Computed values

compound & system & theory & remark & result \\
\hline
amorphous InGaZnO4 (cooled at 270 K/ps) & O atom (neighbours Ga at 1.86 Å (which has 4 O), Zn at 1.95 Å (4 O), In at 2.09 Å (4 O)), defect-free, quenched sample 2, 1 eV broadening, energy scale calibrated to ZnO's measured peak & r2SCAN with a full core hole & not checked against measurements; a learned potential made the glass & X-ray absorption cross section at the single peak of the oxygen K edge 1.40 Mb \\
amorphous InGaZnO_x (In/Ga/Zn molar ratio 1/1/4) & O atom (of a hydroxyl; neighbours Zn at 1.96 Å (which has 4 O), Zn at 2.01 Å (4 O), In at 2.36 Å (5 O); H at 0.980 Å; 0.98 Å from the defect) at interstitial H (charge +1; as a hydroxyl; nearest metals Zn at 2.3 Å, Zn at 2.4 Å, Zn at 2.5 Å, Zn at 2.6 Å and In at 2.7 Å), 1 eV broadening, energy scale calibrated to ZnO's measured peak & r2SCAN with half a core hole & not checked against measurements; a learned potential made the glass & X-ray absorption cross-section σ at O K-edge peak 1 of 2 1.67 Mb; σ$_{peak}$ (O K-edge, 2nd of 2 peaks) 0.55 Mb \\
In-Zn-O in the amorphous phase (In:Zn at. ratio 1:1) & O atom (neighbours Zn at 1.91 Å (which has 4 O), Zn at 2.02 Å (5 O), Zn at 2.06 Å (4 O), In at 2.23 Å (6 O)), defect-free, quenched sample 4, 1 eV broadening, energy scale calibrated to ZnO's measured peak & r2SCAN with half a core hole & not checked against measurements; a learned potential made the glass & X-ray absorption cross-section σ at O K-edge peak 1 of 2 1.19 Mb; σ$_{peak}$ (O K-edge, 2nd of 2 peaks) 0.60 Mb \\
amorphous InGaZnO_x (In/Ga/Zn molar ratio 10/1/1) & mean spectrum of 8 random O atoms, defect-free, quenched sample 3, 1 eV broadening, energy scale calibrated to ZnO's measured peak & LAK with a full core hole on r2SCAN geometries & not checked against measurements; a learned potential made the glass & X-ray absorption cross-section σ at O K-edge peak 1 of 3 0.78 Mb; σ$_{peak}$ (O K-edge, 2nd of 3 peaks) 0.81 Mb; O K-edge absorption cross section at the 3rd of 3 peaks 0.66 Mb \\
amorphous InGaZnO_x (In/Ga/Zn molar ratio 2/1/1) & O atom (neighbours Ga at 1.84 Å (which has 4 O), Zn at 1.94 Å (4 O), In at 2.03 Å (6 O)), defect-free, quenched sample 3, 1 eV broadening, energy scale calibrated to ZnO's measured peak & LAK with a full core hole on r2SCAN geometries & not checked against measurements; a learned potential made the glass & X-ray absorption cross-section σ at O K-edge peak 1 of 2 0.85 Mb; σ$_{peak}$ (O K-edge, 2nd of 2 peaks) 0.95 Mb \\
In-Zn-O in the amorphous phase (In:Zn at. ratio 1:3) & O atom (neighbours Zn at 2.04 Å (which has 4 O), Zn at 2.04 Å (5 O), In at 2.11 Å (6 O), In at 2.21 Å (6 O)), defect-free, quenched sample 2, 1 eV broadening, energy scale calibrated to ZnO's measured peak & r2SCAN with half a core hole & not checked against measurements; a learned potential made the glass & X-ray absorption cross-section σ at O K-edge peak 1 of 2 0.87 Mb; σ$_{peak}$ (O K-edge, 2nd of 2 peaks) 1.17 Mb \\
amorphous InGaZnO_x (In/Ga/Zn molar ratio 1/3/2) & O atom (neighbours Ga at 1.85 Å (which has 4 O), In at 2.14 Å (4 O), Zn at 2.14 Å (4 O), Zn at 2.16 Å (5 O); 2.4 Å from the defect) at an O vacancy (charge +2; the missing O was bonded to 1 In, 1 Ga and 2 Zn; nearest metals In at 2.4 Å, Zn at 2.5 Å, Zn at 2.8 Å, Ga at 3.0 Å and Ga at 3.3 Å), 1 eV broadening, energy scale calibrated to ZnO's measured peak & r2SCAN with a full core hole & not checked against measurements; a learned potential made the glass & X-ray absorption cross-section σ at O K-edge peak 1 of 4 1.33 Mb; σ$_{peak}$ (O K-edge, 2nd of 4 peaks) 0.98 Mb; O K-edge absorption cross section at the 3rd of 4 peaks 0.45 Mb; σ$_{peak}$ (O K-edge, peak 4 of 4) 0.36 Mb \\
amorphous In$_{2}$O$_{3}$ (a-In$_{2}$O$_{3}$) & O atom (neighbours In at 2.11 Å (which has 5 O), In at 2.13 Å (6 O), In at 2.16 Å (6 O), In at 2.44 Å (5 O)), defect-free, quenched sample 4, 1 eV broadening, energy scale calibrated to ZnO's measured peak & LAK with a full core hole on r2SCAN geometries & not checked against measurements; a learned potential made the glass & X-ray absorption cross-section σ at O K-edge peak 1 of 2 1.32 Mb; σ$_{peak}$ (O K-edge, 2nd of 2 peaks) 0.66 Mb \\